First-principles data

According to r²SCAN+U, MoS$_{3}$O$_{9}$ (No. 9) has a volume of 15 Å³ per atom.
According to DFT (r2SCAN), Ag$_{4}$BrF$_{3}$ (No. 65) has a volume of 17 Å³ per atom.